Calculated properties

G0W0@ωB97X-D3(BJ)//ωB97X-D3(BJ) run on gaseous SnCpMe3, name: (cyclopentadienyl)trimethyltin (remark: not checked against measurements) finished: binding energy of occupied level 14, counted from the highest, with levels of like energy grouped = 22.2 eV, binding energy of occupied level 15, counted from the highest, with levels of like energy grouped = 22.4 eV, binding energy of occupied level 16, counted from the highest, with levels of like energy grouped = 26.2 eV
G0W0@ωB97X-D3(BJ)//ωB97X-D3(BJ) run on gaseous SiH3(NHtBu), name: (tert-butylamino)silane (remark: not checked against measurements) finished: binding energy of occupied level 14, counted from the highest, with levels of like energy grouped = 22.5 eV, binding energy of occupied level 15, counted from the highest, with levels of like energy grouped = 24.4 eV, binding energy of occupied level 16, counted from the highest, with levels of like energy grouped = 27.6 eV
G0W0@ωB97X-D3(BJ)//ωB97X-D3(BJ) run on gaseous Sn(iPr)(NMe2), name: (dimethylamido)(isopropyl)tin (remark: not checked against measurements) finished: binding energy of occupied level 14, counted from the highest, with levels of like energy grouped = 16.2 eV, binding energy of occupied level 15, counted from the highest, with levels of like energy grouped = 18.8 eV, binding energy of occupied level 16, counted from the highest, with levels of like energy grouped = 20.0 eV, binding energy of occupied level 17, counted from the highest, with levels of like energy grouped = 22.1 eV, binding energy of occupied level 18, counted from the highest, with levels of like energy grouped = 22.7 eV, binding energy of occupied level 19, counted from the highest, with levels of like energy grouped = 24.4 eV
G0W0@ωB97X-D3(BJ)//ωB97X-D3(BJ) run on gaseous ZnCl(iPr-amd), name: chloro(N,N'-diisopropylacetamidinato)zinc (remark: not checked against measurements) finished: binding energy of occupied level 14, counted from the highest, with levels of like energy grouped = 14.9 eV, binding energy of occupied level 15, counted from the highest, with levels of like energy grouped = 15.4 eV, binding energy of occupied level 16, counted from the highest, with levels of like energy grouped = 15.6 eV, binding energy of occupied level 17, counted from the highest, with levels of like energy grouped = 15.9 eV, binding energy of occupied level 18, counted from the highest, with levels of like energy grouped = 16.7 eV, binding energy of occupied level 19, counted from the highest, with levels of like energy grouped = 16.7 eV